Computed values

When BiZr2Sc2As [I4mm, no. 107] is calculated with vdW-DF3-opt2, the density of states within about 0.4 eV of the Fermi level is 0.879 states/eV per atom.
When Ni2FeS4 [I41/amd, no. 141] is calculated with AM05, the density of states within about 0.4 eV of the Fermi level is 0.576 states/eV per atom.
When a Ti dopant on a vanadium site (Ti_V) (next to 6 Al and 6 V) in Al4V5 [I4/mmm, no. 139] (1 in 15) is calculated with r2SCAN, the density of states within about 0.4 eV of the Fermi level is 0.636 states/eV per atom.
We ran PBEsol on Li substituting for Ni in Ni2GeO4 [Fd-3m] (1 in 8) and found that its net spin moment of the cell is 13 μB and its largest spin moment on one atom is 1.522 μB.
When Al2O3 (phase not stated) is measured, the electron affinity is 1.92 eV. We ran HSE06 on Al2O3 (110) [C2/c, no. 15] (9.3 Å film) and found that its electron affinity is 3.36 eV.
When Co2Fe9Mn [P4/mmm, no. 123] is calculated with r2SCAN, the density of states within about 0.4 eV of the Fermi level is 0.752 states/eV per atom, the spin polarisation near the Fermi level is -20.26 % and the largest spin moment on one atom is 2.848 μB.
When the (100) surface of V2MoO6 [P42/mnm] (9.3 Å film) is calculated with HSE06 (remark: doubtful: it includes the strain energy of another functional's geometry), the surface energy is -0.62 J/m².
We ran PET-OMat-S (machine-learned potential) on a neutral Ni vacancy defect (Vac_Ni) in Ni4HfSi2 [P42/mnm, no. 136] (28-atom cell, from the pure elements) and found that its defect formation energy is 1.83 eV.
As measured, Ga (Cmce) has a work function of 4.12 eV (photoelectric). We ran PBEsol on the (110) surface of Ga [Cmcm] (10.5 Å film) and found that its work function is 4.19 eV.
We ran r2SCAN on ordered In0.4Ga0.2Al0.4Sb (100) [I-4m2, no. 119] (4.5 Å film) and found that its ionization potential is 5.03 eV.
We ran r2SCAN on Hf2NiSi2 [P4/mbm] and found that its lattice constant a is 6.179 Å, its lattice constant c is 4.065 Å, its density is 10.10 g/cm³, its mean distance to the nearest neighbour is 2.480 Å and its shortest distance between two atoms is 2.354 Å.
We ran HSE06 on Au5MgCa [I-4m2, no. 119] and found that its density of states within about 0.4 eV of the Fermi level is 0.304 states/eV per atom.
When ordered BeZnTe0.5S1.5 [Cm, no. 8] is calculated with PBEsol, the hole mass (harmonic mean over directions) is 0.362 m_e, the shear modulus (Hill average) is 40.92 GPa, the Young's modulus (Hill average) is 104.1 GPa, the highest zone-centre vibration of the computed cell is 580.9 cm⁻¹, the energy of mixing from BeZnTe2 and BeZnS2 in the R3m structure is 15.45 meV/atom and the Poisson's ratio (Hill average) is 0.273.
We ran MS-PBEl on Cd3PbSe2Te2 (010) [Amm2, no. 38] (5.0 Å film) and found that its electron affinity is 4.05 eV.
We ran PBEsol on Ni7Pt4Fe5 [Pmmm, no. 47] and found that its energy of formation is -0.15 eV per atom.
When Pt3Fe2Mo (101) [P4/mmm, no. 123] (10.5 Å film) is calculated with HSE06, the density of states within about 0.2 eV of the Fermi level is 0.403 states/eV per atom, the spin polarisation near the Fermi level is -18.01 % and the largest spin moment on one atom is 3.576 μB.